DFT results

CdGa2SiSb4 (I-42m) (temperature: 300) was studied in Boltzmann equation in PET-MAD, on a structure that the potential relaxed and DFT didn't, where its average phonon thermal conductivity at room temperature from Boltzmann transport with an ML potential equals 13.32 W m-1 K-1, its lattice contribution to the thermal conductivity at room temperature, maximum over all directions (Boltzmann transport, machine-learnt potential) equals 13.48 W m-1 K-1, its lowest principal lattice thermal conductivity (LTC) at room temperature from a phonon BTE calculation with a machine learning potential (MLP) equals 12.98 W m-1 K-1, its max/min LTC anisotropy at room temperature (MLIP-BTE) equals 1.04, its isotropic average of κ_l at room temperature in the absence of isotopic disorder (MLFF-based Boltzmann transport calculation) equals 13.54 W m-1 K-1 and its mean ratio of phonon linewidth to phonon frequency at room temperature from the Boltzmann equation with MLIP force constants equals 0.71 %.
Within Boltzmann equation in PET-MAD, on a structure that the potential relaxed and DFT didn't, Pt2TiO6 (Pbcn) (temperature: 300, grain: 50) is found to have an average phonon thermal conductivity at room temperature from Boltzmann transport with an ML potential of 27.40 W m-1 K-1, a lattice contribution to the thermal conductivity at room temperature, maximum over all directions (Boltzmann transport, machine-learnt potential) of 31.86 W m-1 K-1, a lowest principal lattice thermal conductivity (LTC) at room temperature from a phonon BTE calculation with a machine learning potential (MLP) of 22.31 W m-1 K-1, a max/min LTC anisotropy at room temperature (MLIP-BTE) of 1.43, an isotropic average of κ_l at room temperature in the absence of isotopic disorder (MLFF-based Boltzmann transport calculation) of 27.63 W m-1 K-1 and a mean ratio of phonon linewidth to phonon frequency at room temperature from the Boltzmann equation with MLIP force constants of 0.70 %.
Within Boltzmann equation in PET-MAD, on a structure that the potential relaxed and DFT didn't, Ca2ZnSb2 (Cmc21) (temperature: 300) is found to have an average phonon thermal conductivity at room temperature from Boltzmann transport with an ML potential of 1.02 W m-1 K-1, a lattice contribution to the thermal conductivity at room temperature, maximum over all directions (Boltzmann transport, machine-learnt potential) of 1.35 W m-1 K-1, a lowest principal lattice thermal conductivity (LTC) at room temperature from a phonon BTE calculation with a machine learning potential (MLP) of 0.71 W m-1 K-1, a max/min LTC anisotropy at room temperature (MLIP-BTE) of 1.91, an isotropic average of κ_l at room temperature in the absence of isotopic disorder (MLFF-based Boltzmann transport calculation) of 1.03 W m-1 K-1 and a mean ratio of phonon linewidth to phonon frequency at room temperature from the Boltzmann equation with MLIP force constants of 4.39 %.
Within Boltzmann equation in PET-MAD, on a structure that the potential relaxed and DFT didn't, ZnBeTe₂ (I-42d, no. 122) (temperature: 300) is found to have an average phonon thermal conductivity at room temperature from Boltzmann transport with an ML potential of 17.42 W m-1 K-1, a lattice contribution to the thermal conductivity at room temperature, maximum over all directions (Boltzmann transport, machine-learnt potential) of 18.03 W m-1 K-1, a lowest principal lattice thermal conductivity (LTC) at room temperature from a phonon BTE calculation with a machine learning potential (MLP) of 16.19 W m-1 K-1, a max/min LTC anisotropy at room temperature (MLIP-BTE) of 1.11, an isotropic average of κ_l at room temperature in the absence of isotopic disorder (MLFF-based Boltzmann transport calculation) of 18.35 W m-1 K-1 and a mean ratio of phonon linewidth to phonon frequency at room temperature from the Boltzmann equation with MLIP force constants of 0.58 %.